According to r²SCAN, a vacancy of Zn in InGaZnO4 (P2/m) (Ga and Zn ordered in rows, charge -2, atom: O with 2 Ga at 1.83 to 1.96 Å and 1 Zn at 1.91 Å, 2.1 Å from the defect) has a ground-state Bader charge of O of -1.27 e and a Bader charge difference Δq of O (defective minus pristine crystal) of 0.03 e.
At the r2SCAN on r2SCAN+rVV10 geometries level, a surface O atom (bonded to H and Si, and to Al of the adsorbate; donating an H bond to O; 0.1 Å below the adsorbate-free surface's top heavy atom) beside the adsorbed product of the step O-AlMe(OiPr)* + NH3 → O-Al(NH2)(OiPr)* + CH4 (earlier: AlMe2(OiPr) monomer binds at O-H and loses Me as CH4) on α-cristobalite SiO2(101) with 4.9 Q³ silanols/nm² (coverage 0.61 per nm²) (remark: the product may have lower forms) shows a Bader charge on O in the ground state of -1.54 e and a Bader charge on core-ionised O, counting the hole's positive charge of -0.94 e.
According to r2SCAN on r2SCAN+rVV10 geometries, a surface O atom (bonded to 5 Al; 2.2 Å below the adsorbate-free surface's top heavy atom; one of 2 alike) beside reacted InMe3 (split into CH3In (on O) and 2 × CH3 (on Al)) on pristine α-Al2O3(0001) (coverage 0.73 per nm²) (remark: other products may be lower) has a Bader charge on O in the ground state of -1.70 e, a Bader charge on core-ionised O, counting the hole's positive charge of -0.99 e and an initial-state ΔBE(O 1s) range across like atoms (max − min) of 0.06 eV.
According to r2SCAN on r2SCAN+rVV10 geometries, an O atom (bonded to H and C, and to Ti of the surface) of intact adsorbed EtCOOH on bare C54-TiSi2(001) (coverage 0.64 per nm²) (remark: the thin slab distorts; the surface is metastable, as it has a lower form; a bond of the surface opens) has a Bader charge on O in the ground state of -1.18 e, a Bader charge on core-ionised O, counting the hole's positive charge of -0.84 e and a Bader electron gain ΔN of the adsorbate in response to core ionization (overestimates the transferred charge) of 0.46.
At the r²SCAN level, the C_O-Mg_Zr associate in baddeleyite (ZrO2) (charge +2, on the O site with 3 Zr at 2.05 to 2.16 Å) shows an O Bader charge averaged over 2 atoms located 3.2 Å from the center of the defect of -1.31 e, a q_Bader(Zr) for one atom 3.3 Å from the defect center of 2.62 e, a q_Bader(O) for one atom 3.3 Å from the defect center of -1.39 e, a q_Bader(Zr) for one atom 3.4 Å from the defect center of 2.68 e, a q_Bader(O) at 3.5 Å from the defect centre (mean of 2 atoms, lower-valued of 2 distinct sets there) of -1.33 e and a Bader charge of one O atom 3.5 Å from the defect center (higher value of the 2 types at that distance) of -1.30 e.
At the r2SCAN on r2SCAN+rVV10 geometries level, a surface O atom (bonded to 2 Hf, and to Al of the adsorbate; level with the adsorbate-free surface's top heavy atom) beside intact adsorbed AlEt3 on bare, unpassivated (-111) surface of the monoclinic polymorph of HfO2 (coverage 0.76 per nm²) shows a Bader charge on O in the ground state of -1.42 e and a Bader charge on core-ionised O, counting the hole's positive charge of -0.85 e.
At the r2SCAN on r2SCAN+rVV10 geometries level, an O atom (in CO; bonded to C) of reacted Mo(CO)6 (split into C5MoO5 (on Si) and CO (on Si)) on p(2×2) asymmetric-dimer reconstruction of clean Si(100) (coverage 0.85 per nm²) (remark: other products may be lower; less sure, as electrons probably drifted into a level that the hole pulls down) shows a Bader charge on core-ionised O, counting the hole's positive charge of -0.69 e and a Bader electron gain ΔN of the adsorbate in response to core ionization (overestimates the transferred charge) of 0.78.
According to r2SCAN on r2SCAN+rVV10 geometries, a surface O atom (bonded to Si, and to Hf of the adsorbate; 0.1 Å above the adsorbate-free surface's top heavy atom) beside reacted Hf(NMe2)4 (turned into C8H25HfN4 (with H from the slab, on O)) on OH-terminated 4H-SiC(0001) (one OH per surface Si atom) (coverage 1.02 per nm²) (remark: an idealized termination; other products may be lower) has a Bader charge on O in the ground state of -1.51 e and a Bader charge on core-ionised O, counting the hole's positive charge of -0.88 e.
At the r2SCAN on r2SCAN+rVV10 geometries level, an O atom (bonded to C; one of 2 alike) of intact adsorbed Cr(CO)6 on pristine RuAl(110) (coverage 1.00 per nm²) (remark: at best metastable, as a reacted form is lower; a charge-transfer final state, so the main line may lie higher) shows a Bader charge on core-ionised O, counting the hole's positive charge of -0.71 e and a Bader electron gain ΔN of the adsorbate in response to core ionization (overestimates the transferred charge) of 0.88.
According to r2SCAN on r2SCAN+rVV10 geometries, a surface O atom (bonded to Ru, and to C of the adsorbate; 0.9 Å above the adsorbate-free surface's top heavy atom) beside intact adsorbed thiophene on (2×2)-O_hcp/Ru(0001) at θ_O = 0.25 (coverage 0.99 per nm²) (remark: partly dissociated, with a bond stretched by over 18%; a bond of the surface opens) has a Bader charge on O in the ground state of -1.12 e and a Bader charge on core-ionised O, counting the hole's positive charge of -0.72 e.
According to r²SCAN, F on O's site next to a vacancy of In in bixbyite In2O3 (Ia-3) (charge -2, on the In site with 6 O at 2.18 Å, atom: O with 3 In at 2.04 to 2.13 Å, 2.4 Å from the defect) has a ground-state Bader charge of O of -1.25 e and a Bader charge difference Δq of O (defective minus pristine crystal) of 0.04 e.
At the r2SCAN on r2SCAN+rVV10 geometries level, an O atom (bonded to 2 Si of the surface; one of 2 alike) of reacted O2 (split into 2 × O (on Si)) on Si-terminated bare CoSi2(111) surface (outermost trilayer Si-Co-Si) (coverage 0.91 per nm²) (remark: other products may be lower) shows a Bader charge on O in the ground state of -1.62 e, a Bader charge on core-ionised O, counting the hole's positive charge of -1.00 e and a Bader electron gain ΔN of the adsorbate in response to core ionization (overestimates the transferred charge) of 0.40.
At the r2SCAN on r2SCAN+rVV10 geometries level, a surface O atom (bonded to 3 Ir, and to Hf of the adsorbate; 0.1 Å above the adsorbate-free surface's top heavy atom) beside intact adsorbed HfCl4 on 0.25 ML O(fcc)/Ir(111)-(2×2) (coverage 0.98 per nm²) shows a Bader charge on O in the ground state of -1.00 e and a Bader charge on core-ionised O, counting the hole's positive charge of -0.72 e.
According to r2SCAN on r2SCAN+rVV10 geometries, an O atom (in CH3O; bonded to C, and to 3 Mo of the surface) of the adsorbed product of the step MeOH → OMe* + H* (MeOH dissociates at a bond to H) on Mo(110) slab with a p(2×1) array of O adatoms in threefold-coordinated hollows (½ monolayer) (coverage 0.89 per nm²) (remark: the product may have lower forms) has a Bader charge on O in the ground state of -1.16 e, a Bader charge on core-ionised O, counting the hole's positive charge of -0.75 e and a Bader electron gain ΔN of the adsorbate in response to core ionization (overestimates the transferred charge) of 0.48.
According to r²SCAN, a single O atom inserted into amorphous Ti37Al27C36 (in one cell, at the highest saddle of the easiest endless path, with nearby atoms Al 1.75, Al 1.79, Ti 1.98 Å away) (remark: a learned potential made the glass) has a net Bader charge of the oxygen atom of -1.67 e, an approximate partial volume of O of 4.5 Å³ and a largest displacement of any host atom (here Al) of 0.69 Å.
According to r²SCAN, the Ag_Zn-H_i associate in zincite (ZnO) (charge 0, atom: O with 1 H at 0.98 Å and 3 Zn at 2.03 to 2.05 Å, 1.0 Å from the defect) has a ground-state Bader charge of O of -1.25 e and a Bader charge difference Δq of O (defective minus pristine crystal) of 0.02 e.
According to r2SCAN on r2SCAN+rVV10 geometries, an O atom (bonded to N, and to Al of the surface) of intact adsorbed NO on bare NiAl(110) (coverage 1.08 per nm²) has a Bader charge on O in the ground state of -0.83 e, a Bader charge on core-ionised O, counting the hole's positive charge of -0.57 e and a Bader electron gain ΔN of the adsorbate in response to core ionization (overestimates the transferred charge) of 0.70.
At the r²SCAN level, the Al_Hf-H_i associate in ordered Hf0.5Zr0.5O2 (No. 7) (polar orthorhombic phase, Hf and Zr in alternate (001) planes, charge -2, atom: O with 1 Al at 2.00 Å, 2 Zr at 2.10 to 2.26 Å and 1 Hf at 2.39 Å, 2.0 Å from the defect) shows a ground-state Bader charge of O of -1.42 e and a Bader charge difference Δq of O (defective minus pristine crystal) of -0.08 e.